Within TASK, an As vacancy with added O near the interface of Al2O3 on Ga-terminated GaAs(001) (1.7 Å into the GaAs from interface 1, the upper cation-terminated (001) face of GaAs against Al2O3) (remark: one site in one model; a metastable level in HSE06; the same calculation in HSE06 missed its lab check) is found to have a thermodynamic charge transition level ε(+1/0) referenced to the GaAs valence band maximum of 0.83 eV and a thermodynamic charge transition level ε(0/-1) referenced to the GaAs valence band maximum of 0.99 eV.
Within DFT (r2SCAN), H interstitial near the interface between HfO2 and Ga-terminated GaAs(001) (0.7 Å into the amorphous HfO2 from interface 2, the lower cation-terminated (001) face of GaAs against HfO2, bonded to 1 O at charge +1, bonded to 1 O at charge -1) (remark: one site in one model; one charge is only metastable; the H stays a proton, with its electrons on the stack's own atoms; the same calculation in HSE06 missed its lab check) is found to have a thermodynamic charge transition level ε(+1/0) referenced to the GaAs valence band maximum of 1.53 eV, a thermodynamic charge transition level ε(+1/-1) referenced to the GaAs valence band maximum of 1.27 eV and a thermodynamic charge transition level ε(0/-1) referenced to the GaAs valence band maximum of 1.01 eV.
a near-interface interstitial H atom in the pseudomorphic In0.5Ga0.5P-on-GaAs(001) stack (4.2 Å from interface 1 toward the GaAs bulk, bonded to 1 As and 1 Ga when q = +1, to 1 Ga when q = -1) was studied in HISS (remark: one site in one model; its depth differs with its charge; the same calculation in HSE06 missed its lab check), where its thermodynamic charge transition level ε(+1/-1) referenced to the GaAs valence band maximum equals 1.03 eV.